Computed values

When lithium indium hafnium oxide (LiInHfO$_{4}$) (Imma) is calculated with hybrid DFT (HSE06), the calculated bandgap is 4.49 eV.
When iron aluminum fluoride (FeAl$_{2}$F$_{9}$) (P$\bar{3}$m1) is calculated with r²SCAN+U, the calculated bandgap is 4.28 eV.